First-principles data

At the r²SCAN level, ZnRu5Sc2Si2 [P4/mbm, #127] shows a net magnetic moment of 0.13 μB/atom.

At the r2SCAN+U level, AlCrSnO6 [P42nm] shows a net magnetic moment of 0.11 μB/atom.

According to r2SCAN+U, Ta2FeCa2O8 [C2/c, #15] has a net magnetic moment of 0.31 μB/atom.

At the r2SCAN+U level, InCoAgF6 [P-31c, #163] shows a net magnetic moment of 0.33 μB/atom.